Calculated properties

| formula | case | functional | remark | lower limit of log10 of the uptake-rate ratio Cu(111)/SiO2 at 150 °C | lower limit of log10 of the uptake-rate ratio Cu(111)/SiO2 at 250 °C | lower limit of log10 of the uptake-rate ratio Cu(111)/SiO2 at 350 °C | upper bound of log_10(r_Cu(111)/r_SiO2), r = uptake rate, at 150 °C | upper bound of log_10(r_Cu(111)/r_SiO2), r = uptake rate, at 250 °C | upper bound of log_10(r_Cu(111)/r_SiO2), r = uptake rate, at 350 °C |
|---|---|---|---|---|---|---|---|---|---|
| bare Cu(111) versus amorphous SiO2 with 4.1 OH per nm² | initial uptake of dicarbonyl(cyclopentadienyl)cobalt with no inhibitor, precursor at 10 Pa | transition-state theory on optB88-vdW//r²SCAN+rVV10 (no better than guessing on published processes) | r2SCAN+rVV10 missed its lab check on sticking probabilities; first steps on ideal surfaces, not a film's selectivity; one patch of a glass that a learned potential made; the limits are for a further step that takes 1 s or no time; the slab has a lower form; this approach missed its lab check on selectivity; uptake on Cu(111) may be too high; uptake on SiO2 may be too low | 9.2 | 4.9 | 3.6 | 14.1 | 12.2 | 10.7 |